Calculated properties

With DD-PBE0 on HSE06 geometries, we obtain for the complex formed by hydrogen in an interstitial position and a boron atom occupying an aluminum lattice site in wurtzite aluminum nitride (charge 0, spin 1/2, about Cs symmetry, nucleus: Al with 4 N at 1.89 to 1.93 Å, 3.13 Å from the atom with the most spin, mean of 2 alike) (remark: this charge is never the stable one; the isotropic part lacks core polarization) a ²⁷Al isotropic hyperfine coupling constant of 20.0 MHz and a ²⁷Al dipolar hyperfine coupling b (A∥ = a_iso + 2b) of 1.42 MHz. With DD-PBE0 on HSE06 geometries, we obtain for ruthenium in an interstitial position in corundum (aluminum oxide) (charge 0, spin 1, about S6 symmetry, nucleus: Al with 6 O at 1.84 to 2.13 Å and 1 Ru at 2.20 Å, 2.2 Å from the atom with the most spin, mean of 2 alike) (remark: the ground state is unsure; the isotropic part lacks core polarization) a ²⁷Al isotropic hyperfine coupling constant of -27.4 MHz and a ²⁷Al dipolar hyperfine coupling b (A∥ = a_iso + 2b) of 0.78 MHz.